According to DFT-r2SCAN, Si$_{3}$Ge (P-4m2) with a substitutional Cd concentration of 7.5×10²⁰/cm³ (2.08% of Si lattice sites) (chemically ordered alloy, supercell of neutral dopants, mm2 dopant site with 2 Si and 2 Ge nearest neighbors, lattice constants from undoped r2SCAN, SOC not included) (remark: not checked against measurements; another form is close in energy, and other methods may prefer it; its carriers are neither clearly free nor bound; the valence band edge is ill-defined) has a shift on doping of the fourth-lowest level into which the valence band edge splits of 0.349 eV and a spectral weight of the fourth-lowest level into which the valence band edge splits of 35 %.